DFT results

When 2H-ZnS (B4-type starting model) is calculated with B3LYP, the calculated electronic band gap is 3.82 eV. As measured, it has a band gap of 3.91 eV (2H, 2 K, gap at Gamma). When monoclinic TiPt$_{3}$SSe$_{7}$ in Pm (1 GPa) is calculated with r2SCAN+D3(BJ), the cell volume per atom is 20.7 Å³/atom. When tetragonal KBiSn$_{2}$O$_{6}$ in P4/mmm is calculated with HSE06@PBE, the calculated electronic band gap is 3.32 eV. When monoclinic La$_{2}$ScInO$_{6}$ in P2$_{1}$/c is calculated with HSEsol, the calculated electronic band gap is 5.89 eV.